DFT results

| compound | theory | remark | result |
|---|---|---|---|
| hafnium oxide/largely disordered BeW interface, with 2 interfacial O atoms per nm² | DFT (r2SCAN) | a learned potential made the glass; this method failed its lab check | WF_eff 3.947 eV |
| AuSn4 (001) [Ccce]/samarium oxysulfide (0001) [P-3m1] | r²SCAN+rVV10 | - | shortest interatomic distance across the interface 2.28 Å; interfacial dipole energy 1.46 eV |
| In0.75Al0.25P/In0.0625Ga0.9375As interface, (001) orientation, at the in-plane lattice constant of GaAs | HSE06 + spin-orbit coupling | - | electron barrier from the first layer into the second layer -0.278 eV; hole barrier from the first layer into the second layer -0.533 eV; calculated band gap of the first layer 2.002 eV; calculated band gap of the second layer 1.191 eV |
| cobalt aluminide (110)–hafnium oxide (100) (polar orthorhombic hafnia type) interface | r²SCAN+rVV10 | this method failed a lab check: a work of adhesion's change between two substrates | interfacial work of separation 1.55 J m⁻²; work of adhesion Wad (at most 2γ_metal) 1.55 J m⁻²; equilibrium contact angle 115 deg |
| potassium (110)–fluorite-structured calcium fluoride (110) interface | r²SCAN+rVV10 | - | equilibrium interfacial distance d0 2.26 Å |
| copper (111)–antifluorite-structured sodium oxide (111) interface | r²SCAN+rVV10 | - | equilibrium interfacial distance d0 2.82 Å |
| CdZnTe2 (112) [P-4m2] [zincblende (110)]/lithium peroxide (10-12) [P63/mmc] | r²SCAN+rVV10 | - | interfacial work of separation 0.76 J m⁻²; shortest interatomic distance across the interface 2.27 Å; interfacial dipole energy 0.62 eV |
| gallium nitride (000-1) covered by Ru2Si | DFT (r2SCAN) | - | interface energy E_int 1.91 J m⁻² |